First-principles data

## Mg2InNbO6 (R3)
r²SCAN+rVV10 results
formation energy: -2.72 eV per atom

## Y3CNF2 (P2_1/m)
r2SCAN meta-GGA results
net magnetic moment: 0.00 μB per atom

## ZnSO4 (Cmcm)
r2SCAN meta-GGA results
electronic permittivity by r2SCAN: 2.91

## SiC: 4H-SiC with 2 N and 1 O added, and 1 C and 1 Si removed, in charge state −1, structure 0ed1e1
PBEsol results
energy from the start: -4.08 eV

## Li2LaGaS4 (I-42m)
DD-r²SCANH with spin-orbit coupling results
theoretical band gap: 3.62 eV

## Sr2LaCu4 (R-3m)
DFT (PBE) results
formation energy: -0.16 eV per atom

## Pb7PtI16 (P-1)
HSE06 hybrid DFT results
theoretical least direct gap: 2.28 eV

## SiO2: α-quartz with 1 F, 2 Ge and 2 O added, and 2 Si removed, in charge state −1, structure e55987
PBEsol results
energy from the start: -1.06 eV